compound & symmetry & system & functional & remark & result \\
\hline
Nb3Ru & P4/mmm & Mo substituting for Nb (next to 8 Nb), 1 in 24 & r2SCAN & - & density of states within about 0.4 eV of the Fermi energy 0.567 states/eV per atom \\
Zr3Ti2Zn & - & (110) slab, thickness ~9 Å, Mn replacing the outermost Ti atoms & vdW-DF3-opt1 & - & density of states within about 0.2 eV of the Fermi energy 1.085 states/eV per atom \\
K2N2O5 & P1 & neutral O vacancy (site 5 of 5), 54 atoms/cell & B3PW91 & doubtful & calculated largest Eg near the Fermi energy 2.551 eV \\
AgBC4N4 & P-43m & Al substituting for N, 1 in 16 & HISS & - & calculated largest Eg near the Fermi energy 3.262 eV; calculated gap between the highest occupied and lowest unoccupied levels 3.262 eV; net spin magnetic moment per cell 2 μB; maximum atom-resolved spin moment 0.790 μB \\
(101) MnAl surface & P4/mmm & 6.4 Å thick & HISS & - & calculated band-gap energy 0.00 eV \\
(010) FeCr2Se4 surface & C2/m & 7.2 Å thick & r2SCAN & - & net magnetic moment μ 1.43 μB/atom \\
Ba2PtSi & Amm2 & Cs on the Ba site (next to 6 Ba, 3 Pt and 4 Si), 1 of 16 replaced & SevenNet-l3i5 (machine-learned potential) & doubtful: it relaxed to a cell whose proportions differ from the given one's by over 8% & substitutional energy 0.96 eV \\
(010) MnGa2O4 surface & C2/m & 7.5 Å thick & r2SCAN & not the ground state & ionization potential 4.64 eV \\
chalcopyrite AgInTe2 & - & Fe on the Ag site, 1 of 8 replaced & r2SCAN+rVV10 & - & net spin magnetic moment per cell 3.074 μB; maximum atom-resolved spin moment 2.979 μB \\
Nb5Se4 & I4/m & Ga on the Nb site (7-fold site), 1 of 15 replaced & HISS & - & density of states within about 0.4 eV of the Fermi energy 0.360 states/eV per atom \\
AuCu2Sn3 & P-3m1 & neutral Sn vacancy (site 1 of 3), 36-atom host supercell, chemical potentials taken from the elemental phases & PBEsol & - & ΔEf 1.92 eV \\
B4P2AsSb & P-4m2 & - & r2SCAN+D4 & - & calculated largest Eg near the Fermi energy 0.839 eV; calculated gap between the highest occupied and lowest unoccupied levels 0.839 eV \\
(11-20) TaNiCu surface & P-6m2 & 8.3 Å thick & r2SCAN & - & work function Φ 4.77 eV \\
Pd2AuSe3 & P-3m1 & - & r2SCAN & - & length of lattice vector a 7.400 Å; lattice constant c 5.063 Å \\
LaSbO4 & C2/c & - & SevenNet-0+D3(BJ) (machine-learned potential) & - & θD from elastic constants 417.2 K \\
Sr2Pt2In & C2/c & (100) surface, 19.9 Å film & r2SCAN+D3(BJ)-ATM & - & density of states within about 0.2 eV of the Fermi energy 0.443 states/eV per atom \\
BaCuAs & I41md & Sb on the As site, 1 of 10 replaced & optB88-vdW & - & calculated gap between the highest occupied and lowest unoccupied levels 0.043 eV \\
BaAg2VSeS3 & P1 & - & PBEsol & - & mean Se–neighbor distance (3 nearest neighbors) 2.571 Å \\
CaLaCo4Ge4 & P4/mmm & Y substituting for La, 1 in 4 & HSE06 & - & density of states within about 0.4 eV of the Fermi energy 0.295 states/eV per atom \\
(100) Y3CTe surface & Cmcm & 7.6 Å thick & r2SCAN & - & specific surface energy 1.18 J m-2 \\
Al7P3As4 & Cm & - & HSE06 & - & length of lattice vector a 13.10 Å; length of lattice vector b 3.950 Å; lattice constant c 11.85 Å; β angle of the conventional unit cell 95.77 deg \\
OsGa2 & Fddd & Al on the Ga site, 1 of 24 replaced & HISS+SOC & - & calculated largest Eg near the Fermi energy 1.431 eV; calculated gap between the highest occupied and lowest unoccupied levels 1.431 eV \\
Ti2Fe3Pt4 & C2/m & - & r2SCAN & - & atomic volume 14.3 Å3/atom \\
enargite-type Cu3SbS4 & - & - & r2SCAN+rVV10 & - & density of states within about 0.4 eV of the Fermi energy 0.200 states/eV per atom \\
PtAg4 & I4/m & - & HSE06 & - & density of states within about 0.4 eV of the Fermi energy 0.231 states/eV per atom \\
LiCuAg3Zn4 & Imm2 & - & HSE06 & - & density of states within about 0.4 eV of the Fermi energy 0.231 states/eV per atom; mixing enthalpy with respect to I4/mmm LiAg4Zn4 and I4/mmm LiCu4Zn4 13.42 meV atom⁻¹ \\
(110) Sc3Ru2Al surface & P4/mmm & 6.9 Å thick & r2SCAN+SOC & - & calculated band-gap energy 0.00 eV \\
NaLiMnI3Br & P1 & - & vdW-DF-C09 & - & harmonic mean of the directional hole effective masses 1.333 m_0; maximum atom-resolved spin moment 4.444 μB \\
Ca2Zn2SO3 & Pmm2 & - & WC & doubtful: the cell and its end members may not have kept one structure & mixing enthalpy with respect to Pmmn CaZnO2 and Pmmn CaZnS2 172.5 meV atom⁻¹ \\
ordered Ba0.75Ca0.25Te0.25Se0.75 & Amm2 & - & HLE17 & - & harmonic mean of the directional hole effective masses 0.621 m_0 \\
CaZn2Al2 & Cmme & Si substituting for Al (5-fold site), 1 in 12 & r2SCAN & - & substitutional energy -0.39 eV \\
MgZr3N & Pm-3m & neutral antisite Mg on the Zr sublattice, 35-atom host supercell, chemical potentials taken from the elemental phases & HSE06 & doubtful: it includes the strain energy of another functional's geometry & ΔEf 1.05 eV \\